Calculated properties

Task: estimate the r2SCAN result for ThOs2 (space group P6_3/mmc, No. 194).
Answer: Fermi velocity 3.24 10⁵ m/s

Q: What does r2SCAN give for Ti3Sn (space group Cmcm, No. 63)?
A: The Fermi velocity is 2.00 10⁵ m/s.